At the RPBE//rev-vdW-DF2 level, the NO(a) → N(a) + O(a) dissociation step on the Ir(100) facet shows an activation barrier from the adsorbed reactant of 0.54 eV.